DFT results

r2SCAN+U predicts that Cu5Cr2O10 (space group P-1) has a net moment of 0.18 μB per atom.

r2SCAN+rVV10 predicts that Tl3Pu2TiTe6 (space group C2/m) has a net moment of 0.92 μB per atom.

r2SCAN+U predicts that NiMn(PO4)2 (space group R3) has a net moment of 0.14 μB per atom.

r2SCAN meta-GGA gives La2FeCo3 (space group Cm) a net moment of 0.00 μB per atom.

r2SCAN meta-GGA gives WFeIr6 (space group P4/mmm) a net moment of 0.00 μB per atom.

r2SCAN meta-GGA gives α-NaCuPO4 a net moment of 0.00 μB per atom.

r2SCAN meta-GGA predicts that CaAgZn2F8 (space group I-4m2) has a net moment of 0.00 μB per atom.

r2SCAN+U gives YbCrF5 (space group C2/c) a net moment of 0.00 μB per atom.

r2SCAN meta-GGA gives Na6OsO6 (space group R-3) a net moment of 0.00 μB per atom.

r2SCAN+U gives Sr4CuFe3O12 (space group Im-3m) a net moment of 0.53 μB per atom.

r2SCAN meta-GGA gives SrAm2(PO4)2 (space group R-3m) a net moment of 1.08 μB per atom.

r2SCAN meta-GGA gives Ti4MnPd15 (space group P4/mmm) a net moment of 0.22 μB per atom.

r2SCAN meta-GGA gives V2RhPd6 (space group C2/m) a net moment of 0.00 μB per atom.

r2SCAN meta-GGA predicts that manganese monoboride (MnB) (space group I41/amd) has a net moment of 1.09 μB per atom. Measurements on MnB (FeB type, Pnma) find a saturation moment per atom of 0.915 μB.

r2SCAN+U+rVV10 gives molybdenum(IV) fluoride (MoF4) (space group P1) a net moment of 0.00 μB per atom.

r2SCAN meta-GGA gives Fe3Co2Ni3 (space group Immm) a net moment of 1.79 μB per atom.

r2SCAN+rVV10 predicts that CsLiNp2Se4 (space group Cmcm) has a net moment of 0.00 μB per atom.

r2SCAN+U gives Pb2FeO5 (space group Cmcm) a net moment of 0.00 μB per atom.

r2SCAN meta-GGA gives CeCoSnH2 (space group P63/mmc) a net moment of 0.00 μB per atom.

r2SCAN meta-GGA gives CrPd15Cu4 (space group P4/mmm) a net moment of 0.00 μB per atom.

r2SCAN+rVV10 gives Rb2PaI4Cl2 (space group C2/m) a net moment of 0.11 μB per atom.

r2SCAN meta-GGA gives Yb2AmSbO6 (space group P21/c) a net moment of 0.60 μB per atom.

r2SCAN meta-GGA gives LiPuF6 (space group R-3) a net moment of 0.38 μB per atom.

r2SCAN meta-GGA gives LaZrAu2Ga2 (space group P-6m2) a net moment of 0.10 μB per atom.